Calculated properties

| Formula | Symmetry | Theory | Result |
|---|---|---|---|
| NiAs-type MoN | P6<sub>3</sub>/mmc, #194 | r²SCAN | average Bader volume of Mo 10.8 Å³; average Bader volume of N 9.1 Å³ |
| Rb3KMn2Cl8 | P-3m1 | r²SCAN+U+rVV10 | average Bader volume of Rb 31.6 Å³; average Bader volume of K 18.6 Å³; average Bader volume of Mn 14.0 Å³; average Bader volume of Cl 38.2 Å³ |
| AlIrPdSc | F-43m, #216 | r²SCAN | average Bader volume of Sc 9.3 Å³; average Bader volume of Ir 25.8 Å³; average Bader volume of Pd 19.6 Å³; average Bader volume of Al 7.0 Å³ |
| Ga<sub>5</sub>Ni<sub>2</sub>Sc<sub>4</sub> | P2/m, #10 | r²SCAN | average Bader volume of Sc 11.3 Å³; average Bader volume of Ni 17.4 Å³; average Bader volume of Ga 21.6 Å³ |
| BiS<sub>4</sub>Tl<sub>2</sub>Y | P2/m, #10 | r²SCAN+rVV10 | average Bader volume of Tl 29.5 Å³; average Bader volume of Y 14.7 Å³; average Bader volume of Bi 21.7 Å³; average Bader volume of S 28.7 Å³ |
| Ba2CaB18 | P4/mmm | r²SCAN | average Bader volume of Ba 21.6 Å³; average Bader volume of Ca 13.5 Å³; average Bader volume of B 9.4 Å³ |
| AgRuF5 | C2/c | r²SCAN | average Bader volume of Ag 19.4 Å³; average Bader volume of Ru 11.0 Å³; average Bader volume of F 15.0 Å³ |
| BaMgMo2O8 | P-3m1 | r²SCAN | average Bader volume of Ba 24.6 Å³; average Bader volume of Mg 4.6 Å³; average Bader volume of Mo 11.2 Å³; average Bader volume of O 17.9 Å³ |
| Co4InO8 | C2/m | r²SCAN+U | average Bader volume of Co 7.0 Å³; average Bader volume of In 12.7 Å³; average Bader volume of O 12.3 Å³ |
| C<sub>9</sub>H<sub>8</sub>N<sub>2</sub>O<sub>6</sub> | P-1, #2 | r²SCAN+rVV10 | average Bader volume of C 8.5 Å³; average Bader volume of H 4.4 Å³; average Bader volume of O 16.2 Å³; average Bader volume of N 9.6 Å³ |
| AgAuSe | Cmcm | r²SCAN | average Bader volume of Ag 20.4 Å³; average Bader volume of Au 25.8 Å³; average Bader volume of Se 25.2 Å³ |
| P<sub>2</sub>Pd<sub>2</sub>Sr | P4/mmm, #123 | r²SCAN | average Bader volume of Sr 16.9 Å³; average Bader volume of Pd 18.3 Å³; average Bader volume of P 18.0 Å³ |
| Ti2C | Pbcn | r²SCAN | average Bader volume of Ti 12.0 Å³; average Bader volume of C 15.0 Å³ |
| Ge<sub>2</sub>Mn<sub>2</sub>Sc | I4/mmm, #139 | r²SCAN | average Bader volume of Sc 12.2 Å³; average Bader volume of Mn 13.6 Å³; average Bader volume of Ge 21.8 Å³ |
| BaCuMgTe<sub>3</sub> | Cmcm, #63 | r²SCAN+rVV10 | average Bader volume of Ba 27.4 Å³; average Bader volume of Cu 15.3 Å³; average Bader volume of Mg 6.8 Å³; average Bader volume of Te 41.3 Å³ |
| Ir<sub>3</sub>Mg<sub>2</sub>NiSn<sub>4</sub> | P-4m2, #115 | r²SCAN | average Bader volume of Mg 7.7 Å³; average Bader volume of Ni 15.5 Å³; average Bader volume of Ir 28.6 Å³; average Bader volume of Sn 20.6 Å³ |
| Ir<sub>2</sub>Nb<sub>5</sub>Ta<sub>5</sub> | C2/m, #12 | r²SCAN | average Bader volume of Ta 17.0 Å³; average Bader volume of Nb 15.6 Å³; average Bader volume of Ir 22.1 Å³ |
| SrNpF6 | Fm-3m | r²SCAN+U | average Bader volume of Sr 17.9 Å³; average Bader volume of Np 17.0 Å³; average Bader volume of F 18.6 Å³ |
| Nb<sub>5</sub>Sb<sub>4</sub> | I4/m, #87 | r²SCAN | average Bader volume of Nb 16.8 Å³; average Bader volume of Sb 27.3 Å³ |
| GaHf<sub>3</sub>Mn<sub>2</sub> | P4/mmm, #123 | r²SCAN | average Bader volume of Hf 14.7 Å³; average Bader volume of Mn 17.4 Å³; average Bader volume of Ga 19.9 Å³ |
| Ce4ThO9 | I-4 | r²SCAN+U | average Bader volume of Ce 17.0 Å³; average Bader volume of Th 17.4 Å³; average Bader volume of O 14.2 Å³ |
| NiRh<sub>4</sub>Ti<sub>5</sub> | P4/mmm, #123 | r²SCAN | average Bader volume of Ti 9.7 Å³; average Bader volume of Ni 16.5 Å³; average Bader volume of Rh 20.0 Å³ |
| Nb<sub>6</sub>SbTa<sub>5</sub> | Immm, #71 | r²SCAN | average Bader volume of Ta 18.6 Å³; average Bader volume of Nb 17.1 Å³; average Bader volume of Sb 23.5 Å³ |
| Au<sub>3</sub>GaGe<sub>4</sub>Sr<sub>2</sub> | P-4m2, #115 | r²SCAN | average Bader volume of Sr 18.8 Å³; average Bader volume of Au 25.9 Å³; average Bader volume of Ga 18.6 Å³; average Bader volume of Ge 20.1 Å³ |